MACE-MPA-0 (machine-learned potential) run on CuAs2PtO6 [R3, rhombohedral] finished: bulk modulus = 35 GPa
MACE-MPA-0 (machine-learned potential) run on Nb7Co [Pm-3, cubic] finished: bulk modulus = 167 GPa
GGA-PBEsol run on Hf6AlGa2N3 [C2/m, monoclinic] finished: bulk modulus = 163 GPa
PET-OMat-S+D3(BJ) (machine-learned potential) run on SbAlCl6 [C2/m, monoclinic] finished: bulk modulus = 7 GPa
PET-OMat-S (machine-learned potential) run on Na2SiMoN4 [I-4, tetragonal], in the Na2GeMoN4 lattice finished: bulk modulus = 65 GPa
r²SCAN run on Be2Sn2P3Sb [C2], on the lattice of Be2Sn2P3As finished: bulk modulus = 90 GPa
PET-MAD-S 1.6 (machine-learned potential) run on CsHgInF6 [P312, trigonal] finished: bulk modulus = 27 GPa
r²SCAN run on MgNbRuAl [F-43m, cubic] finished: bulk modulus = 166 GPa
GGA-PBEsol run on CrV2ZnN [P4/mmm, tetragonal] finished: bulk modulus = 230 GPa
SevenNet-0 (machine-learned potential) run on LaIrPdSb2 [P4/nmm, tetragonal] finished: bulk modulus = 116 GPa
MACE-MPA-0 (machine-learned potential) run on NaCl-type neptunium monophosphide finished: bulk modulus = 95 GPa
GGA-PBEsol run on Rb2CdGeO4 [I-4, tetragonal] finished: bulk modulus = 52 GPa
vdW-DF-cx run on Ba3Mo2O9 [R-3m, rhombohedral] finished: bulk modulus = 111 GPa
HSE run on Ru4Pd5 [I4/mmm, tetragonal] finished: bulk modulus = 237 GPa
EAM (force field) run on CoPt4 [I4/mmm, tetragonal] finished: bulk modulus = 267 GPa
GGA-PBEsol run on Cs2IrF6 [P-3m1] finished: bulk modulus = 22 GPa
r²SCAN run on AgCu3Al6 [P3m1, trigonal] finished: bulk modulus = 111 GPa
r²SCAN run on BaIn3 [Pm-3m, cubic] finished: bulk modulus = 34 GPa
MACE-MPA-0 (machine-learned potential) run on Ba2TcO4 [I4/mmm] finished: bulk modulus = 88 GPa
MACE-MPA-0 (machine-learned potential) run on BaIr2Tl5 [Immm] finished: bulk modulus = 47 GPa
SevenNet-l3i5 (machine-learned potential) run on Hf4Co3Au [Pm, monoclinic] finished: bulk modulus = 128 GPa
PET-OMat-S (machine-learned potential) run on TiV2N [P4/nmm] finished: bulk modulus = 199 GPa
GGA-PBEsol run on BeCd2Se2Te [P3m1] finished: bulk modulus = 54 GPa
DFT-LDA run on TlCuSe [P4/nmm, tetragonal] finished: bulk modulus = 42 GPa
PET-OMAD-S (machine-learned potential) run on AlB2P2Sb [P3m1] finished: bulk modulus = 105 GPa
MACE-MPA-0 (machine-learned potential) run on V4Cu5O12 [C2/c, monoclinic] finished: bulk modulus = 136 GPa
PET-MAD-S 1.6 (machine-learned potential) run on Ta2SiC [P63/mmc, hexagonal] finished: bulk modulus = 201 GPa
GGA-PBEsol run on Fe7Ir [P4/mmm] finished: bulk modulus = 213 GPa
PET-OMat-S (machine-learned potential) run on ScNiTiSi2 [C2/m, monoclinic] finished: bulk modulus = 135 GPa
rev-vdW-DF2 run on PAt3 [R-3, rhombohedral] finished: bulk modulus = 14 GPa
r²SCAN run on Sr2LuAsO6 [C2/m, monoclinic], in the Sr2LuSbO6 lattice finished: bulk modulus = 110 GPa
MACE-MPA-0 (machine-learned potential) run on TaAu6Sb [P4/mmm, tetragonal] finished: bulk modulus = 118 GPa